With HSE06 on r²SCAN geometries, we obtain for a Zn atom (bonded to 4 O; to 5 O without the defect; 3.46 Å from the defect) at an O vacancy with one H 2.7 Å away (charge -1; as H on metal; the missing O was bonded to 1 In and 2 Zn; the metals nearest to the vacant site are Zn at 1.2 Å, Zn at 1.8 Å, In at 2.3 Å, Ga at 2.9 Å and Ga at 2.9 Å) in amorphous form of InGaZnO4 (remark: such values missed their lab check; a learned potential made the glass; metals trap two of the electrons, and in HSE06 such forms are almost never as stable as charge +1; the sign means little, as η is near 1) an electric quadrupole interaction constant C_Q(⁶⁷Zn) of -26.7 MHz. With rev-vdW-DF2, we obtain for the band of the Ge-H stretch of GeH bonded to Ge and two Si (one mode per cell) at the reacting site before the step O-H* + Hf(NMe2)4 → O-Hf(NMe2)3* + HNMe2 on Si0.5Ge0.5(100) with every dimer's Si capped by OH and its Ge by H, the OH groups on alternate sides of the row (1.2 nm² surface cell) (remark: one random arrangement of the alloy) a harmonic normal-mode frequency of 1948 cm⁻¹. With LAK with a full core hole on r²SCAN geometries, we obtain for an O atom (neighbours Ga at 2.00 Å (which has 4 O), In at 2.15 Å (5 O), In at 2.24 Å (6 O), In at 2.39 Å (6 O); 2.19 Å from the defect) at an O vacancy (charge +2; the missing O was bonded to 1 In and 3 Ga; nearest metals Ga at 2.2 Å, Ga at 2.3 Å, Ga at 2.3 Å, In at 2.7 Å and Ga at 3.0 Å) in In-Ga-O in the amorphous phase (In:Ga at. ratio 1:1) (spectrum broadened by 1 eV, photon energies calibrated using the experimental ZnO peak) (remark: such values missed their lab check; a learned potential made the glass) an O K-edge onset energy (σ = 0.25 Mb) of 531.46 eV, a normalized first moment of the O K-edge XAS spectrum over 528–548 eV of 538.43 eV, a position of the 1st of 3 absorption peaks at the O K edge of 532.8 eV, a photon energy of O K-edge absorption peak 2 of 3 of 536.3 eV and an O K-edge XANES peak position (peak 3 of 3) of 540.3 eV. With r²SCAN+rVV10, we obtain for the band of the Ge-H stretch of GeH bonded to Ge and two Si (one mode per cell) at the reacting site after the step SiHCl3(g) → SiCl3* + H* (at the two atoms of one dimer (bare Ge and bare Ge)) on bare silicon (001) surface with a 2×1 reconstruction (2.4 nm² surface cell) (remark: the product may have lower forms) a harmonic normal-mode frequency of 2078 cm⁻¹, an anharmonic wavenumber ν̃_anh (Morse approximation) of 1998 cm⁻¹ and a harmonic frequency of the deuterated isotopologue (D replacing H) of 1479 cm⁻¹. Calculations on one H2O molecule in Si30B8O72 glass (a borosilicate with cation ratio B:Si = 4:15) with r²SCAN on r²SCAN+rVV10 geometries (remark: not checked against measurements; the glass is a bond-switching model; in some cells what the saddle joins is unconfirmed, or the barrier is only a lower bound for its path, or a lower path may be missing) yield a median permeation activation energy EP (5 cells, maximum along the most favorable pathway through the glass, measured from the free gas) of 0.32 eV and an activation energy for diffusion, from the most stable site to the top of the easiest path through the glass (median of 5 cells) of 0.95 eV. With PBEsol (partly with r²SCAN force constants) + T-matrix and Boltzmann transport, we obtain for a Ti-for-In substitution in hexagonal indium(III) nitride (+1 charge state, 1 × 10²⁰ defects per cm³, excluding scattering by free carriers, isotropic average) (remark: the same calculation in r2SCAN missed its lab check on dopants that give free carriers; from a small supercell, whose images affect the defect strongly; the host's gap nearly or wholly closes in this functional) a κL (300 K, defect mass perturbation only) of 74.6 W m⁻¹ K⁻¹. Calculations on Ir(C2H4)2(acac) on Ir(111) with 15.5 Zn atoms nm⁻² preadsorbed (1.61 nm² cell, acac: acetylacetonate) with rev-vdW-DF2 (remark: this method missed its lab check on clean surfaces) yield an adsorbate binding energy (negative = attractive) of -0.83 eV. Calculations on RhSi growth on the Si-terminated (011) surface of MnP-type RhSi (lattice parameters b < a < c) by thermal ALD with [RhCl(CO)2]2 first and Si3H8 second (doses: 10 Pa for 2 s then 100 Pa for 10 s, with 5 s purges) with a mean-field microkinetic model on optB88-vdW//rev-vdW-DF2 (worse than guessing on published processes) (remark: this model missed its lab check; growth from the precursor alone may be false; the model has no sink for the precursor's carbon, so any that stays limits growth; some by-products' volatility is assumed; saturation is unsure, as dense layers rebuild the surface; no growth of RhSi; that may be false, as this functional puts deposition too far uphill) yield a net Si GPC at 100 °C of 0.030 atoms/nm². With HSE, we obtain for V_Ga close to the interface of Al2O3 on the Ga-terminated (001) face of GaAs (9.0 Å into the GaAs from interface 2, the lower cation-terminated (001) face of GaAs against Al2O3, at a site bonded to 4 As) (remark: one site in one model; the defect moves or rebonds away from this site; this method missed its lab check) a Fermi contact coupling of 69Ga at the atom carrying the most spin, charge state 0 of 2251.4 MHz. With r²SCAN+rVV10, we obtain for Ar (one atom) on suspended Stone-Wales-defective graphene (translocation transition state) (remark: bonds of the sheet break open) a strain energy of the sheet of 8.93 eV and a total magnetic moment of 0.00 μB. Calculations on the band of the O-H stretch of OH bonded to Ga (2 modes per cell) at the reacting site before the step Ga-O-H* + HfCl4 → Ga-O-HfCl3* + HCl (earlier: GaMe3 binds at O-H and loses Me as CH4, then H2O replaces the grafted group's Me with OH, releasing CH4 (twice)) on hydroxylated α-cristobalite SiO2(101) (single silanols, 4.9 OH/nm²) (1.6 nm² surface cell) with rev-vdW-DF2 (remark: not checked against measurements) yield an infrared intensity per cell for polarization perpendicular to the surface of 33 km/mol. Calculations on the reaction Rh(acac)(cod)* → Rh(CH3C(O)CHC(CH2)O)(cod)* + H* on Rh(111) precovered with 7.6 O per nm² (1.57 nm² cell, acac: acetylacetonate, cod: 1,5-cyclooctadiene) with RPBE//rev-vdW-DF2 (remark: the layer rearranges into a higher form than its reference, and a lower one may exist; the layer has a lower arrangement that the search missed; the search may have missed a lower arrangement of the layer; the reactant is unbound in this method, so this means little) yield an Ea from the adsorbed reactant of 1.66 eV.